First-principles data

[r²SCAN with HSE06 band edges] Nd(SO4)(OH) (P21/c), Hf on Nd's site, in the growth that favours it most: formation energy with the Fermi level at midgap = 1.86 eV
[HSE06] monoclinic ZrO2 (P21/c, monoclinic), Ti_Zr (remark: the host may rearrange around Ti_Zr(+2); shallow levels aren't counted): highest thermodynamically stable charge state = 2 e
[r²SCAN with HSE06 band edges] scheelite-type ZrGeO4, H_i, at the chemical potential limit most favorable to the defect: energy of formation for net charge +1 with the electron chemical potential at the VBM = -1.71 eV, energy of formation for net charge -1 with the electron chemical potential at the VBM = 7.04 eV
[r²SCAN+rVV10 with HSE06 band edges] ordered AgGaTe0.5Se1.5 (C2, monoclinic), V_Se, 4c (0.25, 0.23, 0.29): (0/+2) transition level above the valence band = 0.19 eV, (0/+2) transition level below the conduction band = 1.17 eV, (-1/0) acceptor level above the valence band = 1.05 eV, (-1/0) acceptor level below the conduction band = 0.32 eV